Simulation summary

According to r2SCAN+rVV10, the reaction N-H* + Ru(PhEt)(Et-chd) → N-Ru(Et-chd)(PhEt·H)* (Ru(PhEt)(Et-chd) = (1-ethyl-1,4-cyclohexadiene)(ethylbenzene)ruthenium) at a full inhibitor layer of acetic acid (bound by AcOH + NH2* → C2H3O2* + NH3; 4.3 per nm²) on amorphous Si3N4 with 4.3 NH2 and 4.3 NH per nm² (1.16 nm² cell) (remark: one patch of a glass that a learned potential made; the slab has a lower form) has an atoms-in-molecules (AIM) charge of the reacting N atom at the transition state of -2.06 e, an atoms-in-molecules (AIM) charge of the reacting H atom at the transition state of -0.04 e, an atoms-in-molecules (AIM) charge of the reacting Ru atom at the transition state of 0.84 e and an atoms-in-molecules (AIM) charge of the reacting C atom at the transition state of -0.08 e.